First-principles data

Formula & Symmetry & Theory & Result \\
\hline
triclinic C$_{17}$H$_{14}$ClCuN$_{5}$O$_{2}$ & P$\bar{1}$ & r2SCAN+rVV10 & modulus of the chlorine nuclear quadrupole coupling e²Qq/h 25.4 MHz; highest ν$_{NQR}$(Cl) 12.7 MHz \\
Cu2Zn2Ga & C2/m & r2SCAN & modulus of the zinc nuclear quadrupole coupling e²Qq/h 2.91 MHz; highest ν$_{NQR}$(Zn) 0.830 MHz; gallium electric field gradient (V$_{zz}$) 2.67 ×10²¹ V/m²; EFG asymmetry (Ga) 0.64; modulus of the gallium nuclear quadrupole coupling e²Qq/h 11.0 MHz; highest ν$_{NQR}$(Ga) 5.89 MHz \\